Simulation summary

1. Hf$_{5}$C$_{3}$Al$_{2}$ (space group C2/m), at 3 GPa: DFT (r2SCAN) density of states within about 0.2 eV of the Fermi energy 0.215 states/eV per atom